{"compound": "monoclinic hafnium oxide", "system": "Cu-Sc pair (Cu_i–Sc_Hf), charge -1, spin 1/2, about C1 symmetry, nucleus: Cu with 3 O at 1.94 to 2.27 Å, 1 Sc at 2.58 Å and 3 Hf at 2.58 to 2.75 Å, part of the defect and with the most spin", "method": "PBEsol on HSE06 geometries", "remark": "not checked against measurements; this charge is never the stable one", "e²Qq/h for ⁶³Cu [MHz]": -35.8}